First-principles data

amorphous In-Ga oxide (In:Ga = 1:2), O atom (bonded to 3 Ga; 2.28 Å from the defect) at an O vacancy holding two H (charge 0; as two H on metals; the missing O was bonded to 3 Ga; nearest metals Ga at 1.9 Å, Ga at 2.3 Å, Ga at 2.7 Å, Ga at 3.0 Å and Ga at 3.3 Å) by r2SCAN (remark: such values missed their lab check; a learned potential made the glass; includes a lasting rearrangement of the glass) => ¹⁷O C_Q 5.61 MHz, EFG asymmetry parameter η 0.46